Computed values

Zr2PSe2 in R-3m by r2SCAN+rVV10 -> shear modulus 32.1 GPa, Young's modulus 79.4 GPa, Poisson ratio 0.24, density 5.50 g/cm³, hydrostatic bulk modulus 44.1 GPa, universal anisotropy index 2.6
Ti2Co3Ge in P6_3/mmc, #194 by r²SCAN -> shear modulus 44.7 GPa, Young's modulus 125 GPa, Poisson ratio 0.39, density 7.64 g/cm³, hydrostatic bulk modulus 190 GPa, universal anisotropy index 1.1
C8H10N2O3 in Cc, #9 by r2SCAN+rVV10 -> shear modulus 4.9 GPa, Young's modulus 12.9 GPa, Poisson ratio 0.32, density 1.45 g/cm³, hydrostatic bulk modulus 11.2 GPa, universal anisotropy index 4.0
MgTiB4 in P6/mmm, #191 by r²SCAN -> shear modulus 165 GPa, Young's modulus 384 GPa, Poisson ratio 0.17, density 3.52 g/cm³, hydrostatic bulk modulus 188 GPa, universal anisotropy index 1.5